First-principles data

[r2SCAN+rVV10] fluorinated ZnO(10-10) surface of wurtzite, 11.9 F per nm², surface Zn atom (bonded to 2 F and O, and to Cl of the adsorbate; 1.2 Å below the adsorbate-free surface's top heavy atom) beside reacted ZrCl4 (split into Cl3F2Zr (with F2 from the slab, on O and Zn) and Cl (on Zn)), 0.75 nm⁻² coverage (remark: the surface is metastable, as it has a lower form; other products may be lower): distance from Zn to its nearest bonded F neighbour = 1.93 Å, max. Zn-F bond distance = 2.09 Å, r(Zn-O) = 2.03 Å, d(Zn–Cl_ads) = 2.30 Å